Calculated properties

InGeS3 (P-31m); rVV10; formation energy: -0.5 eV/atom
Mn2Na3SbO6 (C2/m), neutral V_{Sb} defect, 48-atom cell; PBEsol; net spin moment of the cell: 1 μB; largest spin moment on one atom: 4.243 μB
Y2Se3 (R-3c), (10-11) facet, 8.8 Å film; MACE-MPA-0 (machine-learned potential); surface energy: 0.3 J/m2
PdTa2Se6 (C2/m), Nb_{Ta} defect, 1 in 6; r2SCAN+D3(BJ); lattice constant a: 12.55 Å; lattice constant b: 3.382 Å; lattice constant c: 10.47 Å; mean distance from the doped site to its 7 nearest neighbours: 2.636 Å; change in volume per atom: -0.151 %